First-principles data

LuAu3 (100) in Pmmn (9.8 Å thick layer) was studied in HISS+SOC (remark: doubtful), where its N(E) within ~0.2 eV of E_F equals 0.333 states/eV per atom.
In8Sn (110) in I4/mmm (20.4 Å thick layer) was studied in LDA (remark: doubtful), where its N(E) within ~0.2 eV of E_F equals 0.469 states/eV per atom.
The (10-10) surface of Ca2Pd6Ge3 in P-62m (18.9 Å film) was studied in HSE06, where its N(E) within ~0.2 eV of E_F equals 0.352 states/eV per atom.
A slab cut parallel to the (101) plane of RhSn2 (thickness t ≈ 11 Å) was studied in PBEsol, where its N(E) within ~0.2 eV of E_F equals 0.574 states/eV per atom.
Within MS-B86bl, CuAl3 (11-20) in R-3m (5.6 Å thick layer) (remark: doubtful) is found to have a N(E) within ~0.2 eV of E_F of 0.319 states/eV per atom.
MnFe2PdNi2 (110) in P4mm (3.7 Å thick layer) was studied in HSE06, where its N(E) within ~0.2 eV of E_F equals 0.234 states/eV per atom and its largest atomic spin magnetic moment equals 4.312 μ_B.
The (001) surface of Ta3Nb8 in C2/m (6.2 Å film) was studied in SOGGA, where its N(E) within ~0.2 eV of E_F equals 1.111 states/eV per atom.
full-Heusler TiNi2Sn (110) (4.3 Å thick layer) was studied in r2SCAN, where its N(E) within ~0.2 eV of E_F equals 0.894 states/eV per atom.